Simulation summary

| compound | symmetry | case | theory | ionization potential (IP) [eV] |
|---|---|---|---|---|
| CrClBr2 | C2/m | sheet, 1 layer | HLE17 | 8.67 |
| β-InSe | P63/mmc | freestanding sheet, 1-layer-thick film | r2SCAN+rVV10 | 6.27 |